Computed values

Q: What does DFT (r2SCAN) give for trigonal Ra3HfSn2O9 (P-3m1, no. 164)?
A: The me* is 0.30 m₀.

Task: estimate the DFT (r2SCAN) result for Pm(SeO3)F (P21/m).
Answer: me* 2.10 m₀

Q: What does r2SCAN+rVV10 give for monoclinic RbHoSnTe3 (P21/m, no. 11)?
A: The me* is 0.36 m₀.

Task: estimate the DFT (r2SCAN) result for trigonal Hg2ZnS3 (P3m1, no. 156).
Answer: me* 0.07 m₀

Q: What does r2SCAN+rVV10 give for C3H4KN7O (P21)?
A: The me* is 6.30 m₀.

Task: estimate the DFT (r2SCAN) result for monoclinic TlUO3F (P21/m, no. 11).
Answer: me* 25.00 m₀

Task: estimate the DFT (r2SCAN) result for rhombohedral KBi2SbO6 (R3, no. 146).
Answer: me* 1.30 m₀

Task: estimate the r2SCAN+rVV10 result for triclinic C15H15FN2O3 (P-1, no. 2).
Answer: me* 6.90 m₀